First-principles data

| formula | space group | case | method | remark | result |
|---|---|---|---|---|---|
| Ni3 Pt5 | P4/mmm, No. 123 | - | DFT-LDA | - | density of states within about 0.4 eV of the Fermi level 1.628 states/eV per atom; spin polarisation near the Fermi level -19.85 %; largest spin moment on one atom 0.543 μB |
| Ge2 Ni5 S8 Sb1 | P1, No. 1 | close pair | HSE06 hybrid DFT | doubtful: it includes the strain energy of another functional's geometry | interaction energy of the pair (negative for attraction) -1.722 eV |
| HfZrIr3W | R3m | - | DFT (PBEsol) | doubtful: the cell and its end members may not have kept one structure | energy of mixing from HfZrW4 and HfZrIr4 in the F-43m structure -102.2 meV/atom |
| Hf3 Te2 | I4/mmm, No. 139 | Hf-site Au (Au_Hf) (13-fold site), 1 in 15 | r2SCAN+rVV10 | - | substitution energy 0.83 eV |
| Bi1 Sb2 Sc4 | I-42d, No. 122 | neutral Sc vacancy defect (v_Sc), 28-atom cell | r2SCAN meta-GGA | - | mean outward shift of the defect site's first shell of neighbours -0.023 Å; largest shift of a host atom 0.226 Å |
| Be8Se7O | P3m1 | - | DFT (PBEsol) | - | static dielectric constant 8.9 |
| ordered W0.5Mo0.5RhCo2 | Amm2, No. 38 | - | r2SCAN meta-GGA | - | density of states within about 0.4 eV of the Fermi level 0.636 states/eV per atom; spin polarisation near the Fermi level -4.20 %; largest spin moment on one atom 1.269 μB |
| ordered Cs0.5Rb1.5GeCl3Br | Amm2, No. 38 | - | DFT-LDA | doubtful: it includes the strain energy of another functional's geometry | energy of mixing from Cs2GeCl3Br and Rb2GeCl3Br in the I4mm structure 1.880 meV/atom |
| La2Ag3GaAl4 | P-4m2 | - | r2SCAN+SOC | - | density of states within about 0.4 eV of the Fermi level 0.434 states/eV per atom |
| Co1 Ga3 Zr2 | - | (10-10) film, about 9 Å thick (on the ordered crystal's own axes), with Si for the outermost Ga | r2SCAN meta-GGA | - | work function 3.56 eV |
| AuCu | I41/amd | (101) surface, 10.3 Å film | DFT-LDA | - | computed band gap 0.00 eV |
| Mg1 Se1 Te5 Zn5 | P1, No. 1 | - | DFT (PBEsol) | - | computed widest gap near the Fermi level 1.159 eV; computed gap between filled and empty levels 1.159 eV |